Task: estimate the r²SCAN result for Au2Al2C3 (R3m) (at 3 GPa).
Answer: change in volume -2.094 %

Task: estimate the r²SCAN result for HfNb2WC3 (No. 160) (at 6 GPa).
Answer: change in volume -2.087 %

Q: What does r²SCAN give for Mo2IrO6 (No. 164) (at 10 GPa) (remark: not the ground state)?
A: The change in volume is -3.110 %.

Task: estimate the r²SCAN result for InGaSTe (No. 46) (at 4.5 GPa).
Answer: change in volume -13.96 %

Task: estimate the GGA-PBEsol result for Hf2Ti2Cr3N7 (No. 160) (at 3 GPa).
Answer: change in volume -1.056 %

Task: estimate the r²SCAN result for Pt2NiAl3 (No. 115) (at 12 GPa).
Answer: change in volume -6.665 %

Q: What does r²SCAN give for Sc2S (No. 186) (at 1 GPa)?
A: The change in volume is -1.241 %.

Q: What does r²SCAN give for Ta3WB3 (No. 160) (at 12 GPa)?
A: The change in volume is -4.347 %.

Q: What does r²SCAN give for Pt2ZnGe2 (No. 164) (at 2 GPa)?
A: The change in volume is -1.391 %.

Q: What does GGA-PBEsol give for Co3Ni (No. 187) (at 4 GPa)?
A: The change in volume is -1.564 %.

Task: estimate the r2SCAN+rVV10 result for Sn3Si3C4Ge2 (P3m1) (at 1 GPa).
Answer: change in volume -1.149 %

Task: estimate the GGA-PBEsol result for Cu9In4 (No. 215) (at 2.5 GPa) (remark: doubtful).
Answer: change in volume -1.856 %

Q: What does r2SCAN+rVV10 give for rhombohedral graphite (C) (at 2 GPa)?
A: The change in volume is -4.050 %.

Task: estimate the GGA-PBEsol result for Fe2B (No. 140) (at 3 GPa).
Answer: change in volume -1.218 %

Q: What does r²SCAN give for Y3C2 (No. 166) (at 1 GPa)?
A: The change in volume is -1.794 %.

Task: estimate the r²SCAN result for Au5Ag4Sb (No. 156) (at 8 GPa).
Answer: change in volume -6.680 %

Q: What does r²SCAN give for Ga3N2As (No. 146) (at 3 GPa)?
A: The change in volume is -2.348 %.

Q: What does r²SCAN give for infinite-layer LaNiO2 (at 5 GPa)?
A: The change in volume is -2.975 %.

Q: What does GGA-PBEsol give for V3Nb3Ge2Si (No. 189) (at 10 GPa)?
A: The change in volume is -4.810 %.

Q: What does GGA-PBEsol give for MnRu2Li (No. 166) (at 9 GPa)?
A: The change in volume is -3.797 %.

Q: What does r2SCAN+rVV10 give for AgPbOBr (P4/nmm) (at 2 GPa)?
A: The change in volume is -8.559 %.

Q: What does r²SCAN give for Ba2CaCu2Tl2O8 (I4/mmm) (at 12 GPa)?
A: The change in volume is -9.453 %.

Task: estimate the r²SCAN result for CaInSn (No. 194) (at 0.5 GPa).
Answer: change in volume -1.170 %

Task: estimate the r²SCAN result for Nb3Mo2Cu2 (No. 160) (at 4.5 GPa).
Answer: change in volume -2.412 %

Q: What does HSE06+D3 give for BI3 (No. 176) (at 8 GPa)?
A: The change in volume is -38.06 %.

Task: estimate the r²SCAN result for Cd4SSe2Te (No. 123) (at 3 GPa).
Answer: change in volume -4.071 %

Q: What does r²SCAN give for WFe3Si2 (No. 123) (at 3 GPa)?
A: The change in volume is -0.998 %.

Task: estimate the r²SCAN result for V4W (No. 166) (at 1.5 GPa).
Answer: change in volume -0.686 %

Q: What does r²SCAN give for La3Ni2O6 (I4/mmm) (at 4 GPa)?
A: The change in volume is -2.542 %.

Q: What does r²SCAN give for CaAuGa6 (P4/mmm) (at 5 GPa)?
A: The change in volume is -6.554 %.

Task: estimate the r²SCAN result for Rh8Cu (No. 139) (at 16 GPa).
Answer: change in volume -5.190 %

Q: What does HSE give for kesterite-type Cu2ZnSnS4 (at 4 GPa)?
A: The change in volume is -4.828 %.